Calculated properties

With r²SCAN+U, we obtain for orthorhombic SrV10O15 (Cmce) (remark: the magnetic order is undecided) a max. atomic moment of 1.73 Bohr magnetons, a magnetization of 0.00 T and an energetic preference for ferromagnetism over the lowest-lying alternative ordering of -58 meV per magnetic atom.